First-principles data

With OFR2, we obtain for Nb2SiC in P63/mmc a formation enthalpy of -0.64 eV/atom.

With PET-MAD-S 1.6 (machine-learned potential), we obtain for Ba2Pt2Pd2As3 in I-4m2 a formation enthalpy of -0.89 eV/atom.

Calculations on triclinic Sn3In3Pd4 in P-1, No. 2 with r²SCAN+D3(BJ) (remark: doubtful: it includes the strain energy of another functional's geometry) yield a formation enthalpy of -0.43 eV/atom.

Calculations on La2Pt8P in Amm2 with PET-OMAD-S (machine-learned potential) yield a formation enthalpy of -0.87 eV/atom.

Calculations on tetragonal In3Ta2 in P4/m, No. 83 with PBEsol yield a formation enthalpy of 0.23 eV/atom.

With HSE06, we obtain for tetragonal Pd6TaMg in P4/mmm, No. 123 a formation enthalpy of -0.70 eV/atom.

With optB86b-vdW, we obtain for tetragonal MnCa2O3Br in P4/nmm, No. 129 (remark: not the ground state; doubtful: it includes the strain energy of another functional's geometry) a formation enthalpy of -2.58 eV/atom.

Calculations on monoclinic HfH2S2 in C2/m, No. 12 with HSE06+D3(BJ) (remark: doubtful: it includes the strain energy of another functional's geometry) yield a formation enthalpy of -1.08 eV/atom.